At the r2SCAN+rVV10 level, monoclinic SnPb3Se3S (Cm) shows an energy of mixing from Pb3SnS4 and Pb3SnSe4 in the C2/m structure of 3.952 meV/atom.